Relaxed structures from a DFT study of Sn on Zn's site next to a vacancy of Zn in ZnO (P63mc)

They can include metastable forms and reference structures, such as a clean host or a free molecule. Learned potentials proposed many of the starting structures, and made any amorphous part.

A periodic cell (O150SnZn148, charge +2, net moment 2 μB), relaxed in HSE06:
299
Lattice="16.2469 0 0 -8.1234 14.0702 0 0 0 15.663" pbc="T T T"
Zn -0.072 1.94 0.016
Zn 6.522 1.889 0.011
Zn 3.318 1.953 0.036
Zn -1.633 4.7 -0.001
Zn 1.622 4.712 0.005
Zn 4.881 4.707 -0.001
Zn -3.242 7.473 0.018
Zn 0.002 7.504 0
Zn 6.487 7.489 -0.001
Zn 9.748 7.477 0.011
Zn -4.841 10.229 0.032
Zn 8.09 10.219 0.036
Zn -1.599 10.303 0.039
Zn 1.625 10.316 0
Zn 4.853 10.309 0.005
Zn -3.156 13.147 0.032
Zn 0.03 13.14 0.018
Zn 3.236 13.134 -0.001
Zn 6.407 13.161 0.016
O -6.505 13.135 1.807
O -0.001 1.869 1.976
O 3.251 1.87 1.99
O 6.496 1.876 1.987
O 9.748 1.876 1.976
O 13.003 1.872 1.974
O -1.623 4.685 1.98
O 1.624 4.684 1.985
O 4.871 4.687 1.98
O 8.122 4.691 1.976
O 11.373 4.689 1.976
O -3.25 7.501 1.993
O -0.002 7.503 1.982
O 3.249 7.504 1.979
O 6.499 7.507 1.98
O 9.746 7.505 1.987
O -4.878 10.302 2.006
O -1.628 10.32 2.008
O 1.624 10.32 1.982
O 4.879 10.321 1.985
O 8.129 10.319 1.989
O -3.238 13.143 2.006
O 0.002 13.134 1.993
O 3.254 13.132 1.98
O 6.504 13.136 1.976
Zn 4.887 0.947 2.645
Zn 8.129 0.943 2.617
Zn 11.371 0.94 2.607
Zn 14.612 0.944 2.63
Zn 1.621 0.971 2.615
Zn -0.003 3.76 2.622
Zn 3.251 3.766 2.627
Zn 6.5 3.758 2.613
Zn 9.747 3.752 2.606
Zn 12.994 3.751 2.607
Zn -1.621 6.561 2.616
Zn 1.625 6.568 2.609
Zn 4.872 6.567 2.61
Zn 8.119 6.561 2.613
Zn 11.371 6.558 2.617
Zn -3.241 9.365 2.64
Zn 0.009 9.375 2.619
Zn 3.247 9.378 2.609
Zn 6.487 9.371 2.627
Zn 9.746 9.363 2.645
Zn -4.835 12.171 2.605
Zn -1.608 12.194 2.64
Zn 1.631 12.192 2.616
Zn 4.865 12.191 2.622
Zn 8.093 12.18 2.615
O 1.623 0.921 4.572
O 4.866 0.938 4.619
O 8.121 0.94 4.596
O 11.375 0.938 4.589
O 14.629 0.933 4.603
O 0.002 3.74 4.599
O 3.246 3.743 4.602
O 12.998 3.749 4.589
O 6.496 3.752 4.593
O 9.746 3.752 4.589
O -1.625 6.562 4.596
O 1.624 6.563 4.59
O 4.874 6.566 4.591
O 8.121 6.567 4.593
O 11.37 6.566 4.596
O -3.255 9.383 4.616
O 0.001 9.379 4.598
O 3.251 9.381 4.59
O 6.504 9.387 4.602
O 9.743 9.386 4.619
O -4.889 12.202 4.574
O -1.631 12.197 4.616
O 1.627 12.196 4.596
O 4.885 12.198 4.599
O 8.137 12.203 4.572
Zn 0.004 1.871 5.239
Zn 3.237 1.874 5.239
Zn 6.503 1.881 5.224
Zn 9.751 1.878 5.216
Zn 12.996 1.876 5.22
Zn -1.627 4.685 5.219
Zn 1.622 4.693 5.222
Zn 4.874 4.691 5.221
Zn 8.124 4.689 5.217
Zn 11.372 4.686 5.216
Zn -3.251 7.496 5.223
Zn 0.001 7.501 5.22
Zn 3.248 7.504 5.215
Zn 6.497 7.503 5.221
Zn 9.745 7.497 5.224
Zn -4.877 10.324 5.234
Zn -1.618 10.314 5.225
Zn 1.627 10.318 5.22
Zn 4.87 10.318 5.222
Zn 8.118 10.328 5.239
Zn -6.502 13.133 5.247
Zn -3.257 13.131 5.234
Zn 0.006 13.137 5.223
Zn 3.252 13.136 5.219
Zn 6.505 13.13 5.239
O 0.012 1.865 7.222
O 3.229 1.869 7.224
O 6.497 1.878 7.209
O 9.748 1.877 7.201
O 12.999 1.874 7.202
O -1.626 4.686 7.202
O 1.621 4.691 7.204
O 4.87 4.689 7.204
O 8.122 4.69 7.202
O 11.371 4.689 7.201
O -3.253 7.501 7.208
O -0.002 7.503 7.203
O 3.248 7.505 7.199
O 6.497 7.507 7.204
O 9.745 7.503 7.209
O -4.879 10.33 7.227
O -1.623 10.317 7.21
O 1.624 10.32 7.203
O 4.871 10.32 7.204
O 8.119 10.339 7.224
O -6.506 13.136 7.221
O -3.263 13.129 7.227
O 0.001 13.136 7.208
O 3.252 13.134 7.202
O 6.514 13.126 7.222
Zn 8.126 0.943 7.825
Zn 11.372 0.94 7.823
Zn 14.618 0.94 7.828
Zn 4.873 0.952 7.813
Zn -0.001 3.752 7.823
Zn 3.245 3.758 7.823
Zn 6.498 3.758 7.825
Zn 9.747 3.752 7.823
Zn 12.994 3.751 7.823
Zn -1.623 6.561 7.822
Zn 1.624 6.568 7.822
Zn 4.87 6.568 7.822
Zn 8.117 6.563 7.825
Zn 11.37 6.56 7.825
Zn -3.244 9.374 7.81
Zn 0.006 9.376 7.823
Zn 3.247 9.378 7.822
Zn 6.491 9.381 7.823
Zn 9.735 9.374 7.813
Zn -4.894 12.205 7.843
Zn -1.617 12.192 7.81
Zn 1.629 12.195 7.822
Zn 4.873 12.194 7.823
Zn 1.619 0.926 7.89
Zn 8.13 12.204 7.89
O 4.872 0.945 9.812
O 8.119 0.939 9.815
O 11.368 0.94 9.81
O 14.616 0.941 9.816
O -0.002 3.754 9.81
O 3.245 3.758 9.813
O 6.495 3.755 9.814
O 9.745 3.753 9.81
O 12.993 3.754 9.81
O -1.627 6.568 9.81
O 1.622 6.57 9.808
O 4.869 6.569 9.809
O 8.118 6.567 9.814
O 11.369 6.569 9.815
O -3.249 9.383 9.81
O -0.001 9.38 9.812
O 3.244 9.38 9.808
O 6.491 9.38 9.813
O 9.74 9.377 9.812
O -1.627 12.192 9.81
O 1.621 12.195 9.81
O 4.871 12.194 9.81
O 1.627 0.908 9.888
O -4.894 12.205 9.859
O 8.15 12.206 9.888
Zn -4.878 10.32 10.333
Zn -3.254 13.134 10.333
Zn -0.015 1.885 10.426
Zn 3.253 1.895 10.421
Zn 6.504 1.886 10.426
Zn 9.747 1.879 10.43
Zn 12.987 1.881 10.431
Zn -1.631 4.691 10.424
Zn 1.618 4.699 10.426
Zn 4.873 4.698 10.428
Zn 8.123 4.69 10.428
Zn 11.369 4.688 10.43
Zn -3.25 7.497 10.421
Zn -0.001 7.502 10.427
Zn 3.245 7.506 10.428
Zn 6.491 7.501 10.428
Zn 9.742 7.493 10.426
Zn -1.616 10.313 10.419
Zn 1.626 10.319 10.427
Zn 4.863 10.319 10.426
Zn 8.108 10.305 10.421
Zn 0.006 13.135 10.421
Zn 3.245 13.136 10.424
Zn 6.483 13.14 10.426
Zn -6.482 13.122 10.634
O -4.874 10.04 12.345
O -3.009 13.271 12.345
O -0.035 1.917 12.424
O 3.251 1.911 12.428
O 6.499 1.883 12.424
O 9.741 1.879 12.419
O 12.984 1.883 12.421
O -1.642 4.701 12.414
O 1.614 4.704 12.416
O 4.876 4.695 12.419
O 8.124 4.689 12.418
O 11.366 4.694 12.419
O -3.257 7.503 12.418
O -0.009 7.505 12.417
O 3.244 7.507 12.418
O 6.495 7.499 12.419
O 9.742 7.5 12.424
O -1.616 10.313 12.419
O 1.62 10.324 12.417
O 4.856 10.319 12.416
O 8.093 10.299 12.428
O -0.003 13.138 12.418
O 3.231 13.141 12.414
O 6.445 13.141 12.424
O -6.579 13.178 12.636
Zn 1.604 1.005 12.93
Zn 8.055 12.178 12.93
Zn 8.13 0.947 13.048
Zn 11.365 0.943 13.041
Zn 14.603 0.949 13.029
Zn -0.016 3.79 13.037
Zn 3.24 3.801 13.038
Zn 6.502 3.771 13.044
Zn 9.747 3.752 13.043
Zn 12.988 3.756 13.041
Zn -1.621 6.56 13.043
Zn 1.621 6.577 13.042
Zn 4.865 6.571 13.039
Zn 8.108 6.553 13.044
Zn 11.368 6.555 13.048
Zn 0.026 9.365 13.047
Zn 3.237 9.377 13.042
Zn 6.452 9.363 13.038
Zn 1.631 12.193 13.043
Zn 4.833 12.188 13.037
Zn 4.864 1.051 13.086
Zn -3.148 9.326 13.096
Zn 9.645 9.332 13.085
Zn -1.528 12.133 13.096
O 4.867 0.935 15.046
O 8.12 0.935 15.033
O 11.373 0.934 15.03
O 14.631 0.932 15.027
O 1.635 0.957 15.039
O 0.004 3.766 15.028
O 3.245 3.768 15.028
O 6.493 3.751 15.03
O 9.746 3.753 15.029
O 13 3.753 15.03
O -1.622 6.567 15.027
O 1.622 6.571 15.028
O 4.867 6.569 15.026
O 8.12 6.571 15.03
O 11.374 6.57 15.033
O -3.222 9.363 15.049
O 0.001 9.379 15.031
O 3.243 9.379 15.028
O 6.482 9.375 15.028
O 9.747 9.387 15.046
O -1.597 12.178 15.048
O 1.625 12.19 15.027
O 4.864 12.183 15.028
O 8.112 12.175 15.039
O -4.794 12.148 15.172
Sn -6.444 13.1 15.434
Zn 9.751 1.88 15.657
Zn 12.982 1.884 15.655
Zn 8.124 4.689 15.658
Zn 11.37 4.685 15.657
Zn 3.244 7.506 15.659

A periodic cell (O150SnZn148, charge +1, net moment 1 μB), relaxed in HSE06:
299
Lattice="16.2469 0 0 -8.1234 14.0702 0 0 0 15.663" pbc="T T T"
Zn -0.067 1.945 0.049
Zn 6.527 1.89 0.016
Zn -1.636 4.702 0.002
Zn 1.623 4.707 0.008
Zn 4.888 4.707 0.007
Zn 6.491 7.484 0.001
Zn 8.098 10.204 0.043
Zn -1.614 10.298 0.011
Zn 4.86 10.308 0.003
Zn 0.028 13.136 0.015
Zn 3.235 13.133 0.003
Zn -3.151 13.154 0.047
Zn 6.41 13.15 0.042
Zn 3.322 1.96 0.073
O -6.53 13.152 1.732
O -0.014 1.882 2.012
O 3.262 1.882 2.028
O 6.506 1.882 1.992
O 9.749 1.875 1.98
O 12.996 1.875 1.98
O -1.624 4.685 1.985
O 1.625 4.687 1.99
O 4.874 4.689 1.989
O 8.123 4.686 1.98
O 11.373 4.684 1.973
O -3.247 7.494 1.977
O 0.002 7.502 1.982
O 3.25 7.502 1.983
O 6.496 7.502 1.985
O 9.745 7.492 1.972
O -4.878 10.29 1.998
O -1.62 10.319 1.991
O 1.627 10.319 1.982
O 4.873 10.318 1.986
O 8.12 10.305 2.008
O 0.007 13.134 1.992
O 3.25 13.132 1.985
O 6.485 13.14 2.006
O -3.219 13.156 2.028
Zn -4.877 12.192 2.502
Zn 1.62 0.931 2.572
Zn 8.131 0.94 2.618
Zn 11.37 0.938 2.611
Zn 14.605 0.945 2.637
Zn -0.002 3.767 2.631
Zn 3.25 3.772 2.638
Zn 6.503 3.759 2.619
Zn 9.75 3.752 2.606
Zn 12.993 3.754 2.608
Zn -1.624 6.565 2.608
Zn 1.625 6.57 2.611
Zn 4.872 6.567 2.615
Zn 8.123 6.561 2.606
Zn 11.373 6.56 2.598
Zn -3.242 9.368 2.606
Zn 0.006 9.376 2.609
Zn 3.246 9.377 2.61
Zn 6.485 9.37 2.626
Zn 9.751 9.356 2.616
Zn -1.607 12.186 2.631
Zn 1.629 12.19 2.617
Zn 4.861 12.185 2.628
Zn 8.125 12.195 2.562
Zn 4.896 0.951 2.651
O -4.897 12.209 4.519
O 1.622 0.919 4.56
O 4.874 0.944 4.627
O 8.124 0.939 4.6
O 11.373 0.938 4.594
O 14.621 0.937 4.613
O 0.001 3.75 4.609
O 3.246 3.753 4.615
O 6.499 3.753 4.601
O 9.748 3.751 4.591
O 12.996 3.75 4.591
O -1.624 6.563 4.591
O 1.625 6.566 4.594
O 4.873 6.565 4.598
O 8.121 6.564 4.59
O 11.371 6.563 4.583
O -3.246 9.378 4.588
O 0.005 9.377 4.592
O 3.249 9.379 4.593
O 6.495 9.381 4.604
O 9.741 9.375 4.595
O -1.622 12.192 4.61
O 1.627 12.194 4.599
O 4.876 12.192 4.606
O 8.138 12.205 4.551
Zn 0.005 1.872 5.214
Zn 3.237 1.874 5.214
Zn 6.508 1.882 5.231
Zn 9.75 1.88 5.221
Zn 12.991 1.881 5.225
Zn -1.631 4.692 5.22
Zn 1.621 4.699 5.229
Zn 4.878 4.692 5.227
Zn 8.127 4.692 5.22
Zn 11.371 4.692 5.216
Zn -3.253 7.5 5.21
Zn -0.002 7.502 5.217
Zn 3.249 7.504 5.22
Zn 6.501 7.5 5.221
Zn 9.749 7.498 5.215
Zn -4.875 10.328 5.168
Zn -1.621 10.308 5.214
Zn 1.625 10.316 5.22
Zn 4.868 10.314 5.226
Zn 8.123 10.324 5.2
Zn -6.496 13.126 5.224
Zn -3.264 13.121 5.189
Zn 0.004 13.134 5.223
Zn 3.248 13.135 5.224
Zn 6.506 13.125 5.211
O 0.003 1.874 7.208
O 3.238 1.875 7.209
O 6.501 1.879 7.216
O 9.748 1.878 7.206
O 12.994 1.878 7.208
O -1.63 4.69 7.204
O 1.623 4.692 7.211
O 4.875 4.69 7.211
O 8.124 4.691 7.205
O 11.371 4.692 7.201
O -3.254 7.5 7.191
O -0.002 7.502 7.201
O 3.249 7.504 7.204
O 6.5 7.502 7.205
O 9.748 7.502 7.196
O -4.875 10.318 7.16
O -1.623 10.314 7.196
O 1.624 10.317 7.204
O 4.872 10.317 7.208
O 8.12 10.325 7.192
O -6.504 13.132 7.231
O -3.252 13.129 7.191
O 0.004 13.136 7.208
O 3.248 13.135 7.208
O 6.502 13.129 7.204
Zn 4.875 0.94 7.801
Zn 8.128 0.94 7.831
Zn 11.369 0.941 7.83
Zn 14.614 0.94 7.817
Zn 1.62 0.954 7.826
Zn -0.007 3.761 7.821
Zn 3.249 3.761 7.824
Zn 6.504 3.759 7.832
Zn 9.749 3.756 7.829
Zn 12.991 3.757 7.829
Zn -1.631 6.571 7.824
Zn 1.622 6.572 7.827
Zn 4.874 6.57 7.826
Zn 8.128 6.568 7.829
Zn 11.372 6.568 7.829
Zn -3.255 9.375 7.808
Zn -0.001 9.376 7.825
Zn 3.246 9.378 7.829
Zn 6.498 9.376 7.821
Zn 9.753 9.378 7.806
Zn -4.859 12.166 7.785
Zn -1.616 12.185 7.802
Zn 1.626 12.19 7.827
Zn 4.867 12.191 7.822
Zn 8.103 12.179 7.823
O 4.868 0.936 9.803
O 8.12 0.936 9.82
O 11.37 0.938 9.816
O 14.617 0.938 9.808
O -0.003 3.757 9.808
O 3.246 3.754 9.814
O 6.497 3.752 9.819
O 9.747 3.753 9.814
O 12.993 3.754 9.814
O -1.628 6.571 9.806
O 1.624 6.568 9.812
O 4.871 6.567 9.812
O 8.125 6.57 9.813
O 11.37 6.573 9.812
O -3.246 9.384 9.781
O 0.002 9.379 9.81
O 3.247 9.38 9.814
O 6.495 9.381 9.808
O 9.743 9.388 9.782
O -4.866 12.187 9.801
O -1.623 12.188 9.799
O 1.622 12.191 9.814
O 4.87 12.191 9.81
O 1.622 0.928 9.862
O 8.125 12.195 9.855
Zn -6.481 13.111 10.213
Zn -3.249 13.119 10.339
Zn -0.031 1.897 10.431
Zn 3.266 1.896 10.429
Zn 6.501 1.88 10.427
Zn 9.747 1.881 10.437
Zn 12.988 1.884 10.437
Zn -1.634 4.703 10.43
Zn 1.619 4.699 10.432
Zn 4.876 4.698 10.432
Zn 8.127 4.698 10.435
Zn 11.37 4.701 10.437
Zn -3.253 7.52 10.44
Zn -0.005 7.503 10.431
Zn 3.247 7.505 10.435
Zn 6.499 7.5 10.431
Zn 9.751 7.519 10.444
Zn -1.632 10.301 10.426
Zn 1.622 10.313 10.435
Zn 4.87 10.313 10.434
Zn 8.128 10.279 10.437
Zn 0.002 13.127 10.427
Zn 3.243 13.133 10.43
Zn 6.468 13.143 10.434
Zn -4.871 10.295 10.496
O -3.009 13.275 12.339
O -0.032 1.914 12.418
O 3.245 1.903 12.426
O 6.492 1.875 12.424
O 9.742 1.876 12.424
O 12.993 1.877 12.426
O -1.635 4.695 12.416
O 1.619 4.694 12.421
O 4.876 4.689 12.42
O 8.121 4.685 12.421
O 11.368 4.693 12.422
O -3.235 7.487 12.419
O 0.005 7.495 12.417
O 3.249 7.502 12.421
O 6.491 7.494 12.417
O 9.728 7.496 12.425
O -4.866 10.196 12.388
O -1.611 10.301 12.415
O 1.623 10.317 12.423
O 4.868 10.316 12.422
O 8.102 10.301 12.424
O -0.004 13.132 12.421
O 3.237 13.137 12.418
O 6.463 13.137 12.421
Zn 8.128 0.939 13.049
Zn 11.367 0.942 13.044
Zn 1.599 1.057 13.009
Zn -0.018 3.792 13.049
Zn 6.505 3.767 13.048
Zn 9.75 3.758 13.044
Zn 12.989 3.761 13.042
Zn -1.627 6.571 13.044
Zn 1.625 6.573 13.047
Zn 4.871 6.568 13.044
Zn 8.122 6.566 13.044
Zn 11.371 6.585 13.03
Zn -3.278 9.393 13.04
Zn 0.007 9.359 13.046
Zn 3.244 9.375 13.046
Zn 6.481 9.358 13.046
Zn 9.785 9.408 13.039
Zn 8.038 12.142 12.995
Zn 1.63 12.187 13.044
Zn 4.842 12.185 13.045
Zn 14.61 0.942 13.051
Zn 4.86 1.042 13.102
Zn 3.246 3.798 13.053
Zn -1.543 12.113 13.088
O -6.614 13.214 13.178
O 8.124 0.935 15.034
O 11.375 0.933 15.032
O 14.634 0.931 15.042
O 9.747 3.748 15.031
O 13.002 3.748 15.031
O 0 3.771 15.035
O 3.255 3.777 15.037
O 6.496 3.75 15.033
O -1.613 6.561 15.032
O 1.627 6.568 15.033
O 4.867 6.566 15.03
O 8.115 6.56 15.034
O 11.375 6.561 15.025
O -3.217 9.356 15.039
O 0.008 9.377 15.032
O 3.245 9.377 15.032
O 6.474 9.36 15.034
O 9.74 9.376 15.045
O -1.591 12.185 15.044
O 1.627 12.19 15.029
O 4.855 12.185 15.032
O 4.873 0.948 15.056
O 1.643 1.048 15.133
O 8.044 12.129 15.125
O -4.78 12.162 15.32
Sn -6.464 13.115 15.253
Zn 9.75 7.485 15.647
Zn 9.753 1.879 15.659
Zn 12.986 1.882 15.66
Zn 8.128 4.688 15.659
Zn 11.372 4.689 15.65
Zn -3.242 7.484 15.653
Zn 0.002 7.504 15.66
Zn 3.247 7.506 15.661
Zn -4.843 10.235 15.656
Zn 1.625 10.314 15.661

A periodic cell (O150SnZn148), relaxed in HSE06:
299
Lattice="16.2469 0 0 -8.1234 14.0702 0 0 0 15.663" pbc="T T T"
Zn -0.06 1.943 0.047
Zn 3.336 1.957 0.05
Zn -1.633 4.701 0.003
Zn 1.625 4.707 0.007
Zn 4.888 4.708 0.006
Zn 3.246 7.506 0.001
Zn 6.49 7.483 0.006
Zn 8.097 10.203 0.05
Zn 4.859 10.309 0.007
Zn 3.235 13.134 0.003
Zn 6.41 13.15 0.047
O -6.545 13.159 1.735
O -0.016 1.885 2.012
O 3.259 1.887 2.015
O 6.51 1.886 1.977
O 9.754 1.877 1.975
O 12.998 1.875 1.982
O -1.623 4.685 1.988
O 1.624 4.69 1.992
O 4.874 4.692 1.991
O 8.127 4.688 1.983
O 11.375 4.684 1.975
O -3.245 7.491 1.975
O 0.003 7.5 1.983
O 3.251 7.503 1.988
O 6.497 7.502 1.991
O 9.745 7.489 1.977
O -4.88 10.278 1.995
O -1.618 10.314 1.977
O 1.629 10.317 1.983
O 4.874 10.318 1.992
O 8.119 10.304 2.015
O 0.013 13.135 1.975
O 3.254 13.133 1.988
O 6.483 13.141 2.012
O -3.218 13.157 1.995
Zn -4.872 12.193 2.461
Zn 1.623 0.934 2.565
Zn 4.898 0.947 2.618
Zn 8.13 0.938 2.599
Zn 11.37 0.939 2.61
Zn 14.607 0.947 2.639
Zn 0 3.768 2.632
Zn 3.251 3.768 2.631
Zn 6.504 3.755 2.61
Zn 9.751 3.75 2.605
Zn 12.995 3.754 2.61
Zn -1.623 6.566 2.608
Zn 1.624 6.571 2.613
Zn 4.872 6.567 2.619
Zn 8.124 6.56 2.61
Zn 11.376 6.56 2.599
Zn -3.238 9.369 2.596
Zn 0.003 9.378 2.602
Zn 3.245 9.378 2.613
Zn 6.485 9.37 2.631
Zn 9.753 9.355 2.618
Zn -1.61 12.19 2.596
Zn 1.626 12.192 2.608
Zn 4.86 12.186 2.632
Zn 8.126 12.197 2.565
O -4.898 12.208 4.489
O 1.622 0.92 4.554
O 4.875 0.947 4.597
O 8.126 0.94 4.584
O 11.374 0.939 4.595
O 14.622 0.938 4.617
O 0.002 3.75 4.612
O 3.247 3.755 4.609
O 6.5 3.754 4.594
O 9.75 3.751 4.591
O 12.997 3.75 4.595
O -1.623 6.563 4.592
O 1.625 6.566 4.597
O 4.874 6.566 4.602
O 8.122 6.564 4.594
O 11.373 6.563 4.584
O -3.245 9.377 4.58
O 0.006 9.377 4.586
O 3.249 9.379 4.597
O 6.495 9.381 4.609
O 9.741 9.375 4.597
O -1.62 12.191 4.58
O 1.628 12.194 4.592
O 4.876 12.193 4.612
O 8.138 12.205 4.554
Zn 0.011 1.871 5.216
Zn 3.244 1.87 5.204
Zn 6.505 1.876 5.218
Zn 9.746 1.876 5.22
Zn 12.99 1.88 5.228
Zn -1.63 4.693 5.224
Zn 1.625 4.697 5.231
Zn 4.88 4.689 5.226
Zn 8.126 4.688 5.221
Zn 11.371 4.692 5.22
Zn -3.252 7.505 5.21
Zn -0.002 7.506 5.219
Zn 3.248 7.505 5.224
Zn 6.502 7.5 5.226
Zn 9.751 7.498 5.218
Zn -4.871 10.336 5.159
Zn -1.621 10.316 5.204
Zn 1.622 10.319 5.219
Zn 4.868 10.314 5.231
Zn 8.126 10.326 5.204
Zn -6.486 13.125 5.217
Zn -3.263 13.121 5.159
Zn -0.002 13.134 5.21
Zn 3.245 13.135 5.224
Zn 6.509 13.126 5.216
O -4.872 10.321 7.148
O -3.251 13.129 7.148
O 0.006 1.873 7.209
O 3.24 1.874 7.195
O 6.501 1.876 7.197
O 9.746 1.877 7.204
O 12.995 1.877 7.211
O -1.628 4.69 7.207
O 1.625 4.692 7.212
O 4.876 4.689 7.208
O 8.124 4.69 7.204
O 11.371 4.691 7.204
O -3.253 7.501 7.19
O -0.001 7.504 7.202
O 3.249 7.504 7.207
O 6.501 7.503 7.208
O 9.749 7.502 7.197
O -1.623 10.317 7.181
O 1.624 10.319 7.202
O 4.872 10.317 7.212
O 8.121 10.327 7.195
O -6.497 13.131 7.22
O 0.001 13.137 7.19
O 3.247 13.135 7.207
O 6.504 13.128 7.209
Zn 4.878 0.925 7.806
Zn 8.12 0.935 7.834
Zn 11.365 0.94 7.834
Zn 14.617 0.941 7.822
Zn 1.629 0.951 7.826
Zn 6.502 3.747 7.833
Zn -0.004 3.76 7.826
Zn 3.253 3.752 7.825
Zn 9.747 3.752 7.832
Zn 12.992 3.757 7.834
Zn -1.631 6.574 7.829
Zn 1.621 6.572 7.832
Zn 4.874 6.566 7.83
Zn 8.13 6.565 7.833
Zn 11.374 6.57 7.834
Zn -3.252 9.383 7.808
Zn -0.007 9.384 7.827
Zn 3.242 9.38 7.832
Zn 6.5 9.377 7.825
Zn 9.761 9.383 7.806
Zn -4.838 12.173 7.793
Zn -1.629 12.195 7.808
Zn 1.615 12.195 7.829
Zn 4.866 12.193 7.826
Zn 8.114 12.183 7.826
O 4.866 0.939 9.778
O 8.118 0.934 9.814
O 11.37 0.939 9.818
O 14.619 0.94 9.811
O 6.498 3.749 9.814
O -0.001 3.756 9.812
O 3.246 3.754 9.811
O 9.749 3.752 9.815
O 12.995 3.754 9.818
O -1.627 6.571 9.809
O 1.623 6.568 9.815
O 4.871 6.567 9.813
O 8.126 6.568 9.814
O 11.373 6.572 9.814
O -3.242 9.383 9.776
O 0.001 9.379 9.808
O 3.247 9.381 9.815
O 6.495 9.382 9.811
O 9.743 9.386 9.778
O -4.855 12.183 9.782
O -1.624 12.186 9.776
O 1.619 12.194 9.809
O 4.87 12.193 9.812
O 1.624 0.927 9.857
O 8.133 12.2 9.857
Zn -6.455 13.107 10.211
Zn -0.022 1.893 10.435
Zn 3.285 1.884 10.436
Zn 6.485 1.862 10.446
Zn 9.736 1.875 10.442
Zn 12.987 1.882 10.443
Zn -1.632 4.703 10.435
Zn 1.625 4.696 10.437
Zn 4.879 4.69 10.433
Zn 8.122 4.691 10.439
Zn 11.368 4.701 10.442
Zn -3.252 7.529 10.447
Zn -0.006 7.51 10.437
Zn 3.247 7.505 10.437
Zn 6.501 7.499 10.433
Zn 9.754 7.523 10.446
Zn -1.634 10.323 10.432
Zn 1.616 10.32 10.437
Zn 4.869 10.315 10.437
Zn 8.134 10.283 10.436
Zn -0.023 13.122 10.447
Zn 3.234 13.131 10.435
Zn 6.473 13.142 10.435
Zn -4.862 10.316 10.496
Zn -3.242 13.123 10.496
O -0.023 1.909 12.421
O 3.254 1.913 12.424
O 6.508 1.913 12.425
O 9.746 1.876 12.426
O 12.999 1.875 12.43
O -1.629 4.691 12.42
O 1.625 4.696 12.425
O 4.877 4.702 12.419
O 8.124 4.69 12.423
O 11.371 4.691 12.426
O -3.229 7.481 12.422
O 0.008 7.501 12.422
O 3.249 7.504 12.423
O 6.489 7.495 12.419
O 9.721 7.477 12.425
O -4.885 10.131 12.376
O -1.606 10.307 12.415
O 1.632 10.312 12.422
O 4.869 10.315 12.425
O 8.093 10.296 12.424
O 0.03 13.126 12.422
O 3.246 13.135 12.42
O 6.459 13.136 12.421
O -3.092 13.235 12.376
Zn 4.878 0.916 13.041
Zn 8.104 0.925 13.028
Zn 11.364 0.939 13.042
Zn 1.628 1.052 12.998
Zn -0.008 3.786 13.048
Zn 6.501 3.762 13.048
Zn 9.746 3.753 13.041
Zn 12.992 3.759 13.042
Zn -1.621 6.572 13.044
Zn 1.625 6.574 13.049
Zn 4.869 6.569 13.047
Zn 8.116 6.558 13.048
Zn 11.374 6.589 13.028
Zn -3.266 9.411 13.029
Zn -0.002 9.381 13.042
Zn 3.242 9.376 13.049
Zn 9.769 9.388 13.041
Zn 8.026 12.134 12.998
Zn -1.66 12.193 13.029
Zn 1.621 12.188 13.044
Zn 4.84 12.184 13.048
Zn 14.619 0.939 13.051
Zn 3.26 3.784 13.05
Zn 6.476 9.355 13.05
O -6.646 13.217 13.19
O 8.13 0.938 15.027
O 11.38 0.934 15.034
O 14.636 0.93 15.045
O 4.877 0.959 15.048
O 13.005 3.747 15.034
O 0 3.771 15.037
O 3.255 3.786 15.039
O 6.499 3.763 15.04
O 9.751 3.75 15.032
O -1.611 6.558 15.034
O 1.628 6.569 15.036
O 4.867 6.57 15.035
O 8.114 6.561 15.04
O 11.376 6.56 15.027
O -3.217 9.352 15.035
O 0.013 9.372 15.033
O 3.248 9.376 15.036
O 6.472 9.358 15.039
O 9.731 9.367 15.048
O -1.585 12.18 15.035
O 1.638 12.186 15.034
O 4.858 12.184 15.037
O 1.643 1.05 15.135
O 8.035 12.122 15.135
Sn -6.474 13.117 15.25
O -4.803 12.153 15.371
Zn 9.75 1.875 15.649
Zn 11.374 4.688 15.649
Zn -3.239 7.486 15.647
Zn -4.846 10.224 15.646
Zn -1.612 10.311 15.649
Zn 0.02 13.132 15.647
Zn -3.154 13.155 15.646
Zn 6.521 1.886 15.65
Zn 12.989 1.881 15.66
Zn 8.13 4.686 15.66
Zn 0.002 7.506 15.659
Zn 9.751 7.48 15.65
Zn 1.624 10.315 15.659
